Ta substituting for Hf neighboring Y substituting for Hf (Ta_Hf–Y_Hf) in monoclinic hafnium dioxide (in its lowest form at each charge) was studied in HSEsol (remark: the supercell may bias an open shell's anisotropy; not checked against measurements), where its dE_f/dε_∥ ((001) biaxial strain, tension positive, charge state -1, E_F = E_VBM) equals -107 meV/% and its strain derivative of the defect formation energy under uniaxial tension along [100], charge state -1, Fermi level at the VBM equals -83 meV/%.
One impact of a neutral 5 eV O atom on rearranged form of amorphous SiO2 with F (incident along the normal, aimed at a point 0.1 Å from the highest Si atom, on a line that passes 0.89 Å from F 0.8 Å above the top and 0.10 Å from Si 0.4 Å below the top, slab at 0 K, at the moment of the greatest force on the projectile) was studied in RPBE on r2SCAN geometries (remark: not checked against measurements; one trajectory, not a mean; a learned potential made the glass), where its E_pot − E_pot(slab at rest, projectile at ∞) equals 1.80 eV.